Calculations on KC6O3NH2Cl2 in P-1 with r²SCAN+rVV10 yield a shear modulus μ of 5.3 GPa, a modulus of elasticity in tension of 14.0 GPa, a Poisson ratio (ν) of 0.31, a calculated density of 2.00 g/cm^3, a bulk modulus of 9.1 GPa and a universal anisotropy index A^U of 8.1.